First-principles data

an antiparallel bilayer of H-WTe2 on SnS2 midway between AbC AcA and AbC BaB stacking, sites lettered from the bottom, anions in capitals, strained to a common lattice by rev-vdW-DF2 (remark: not checked against measurements; rough, as the gap is nearly or fully closed; sensitive to the choice of valence shells) => energy relative to AbC AcA stacking 34.61 meV per unit cell, interlayer distance between facing atomic planes 3.313 angstrom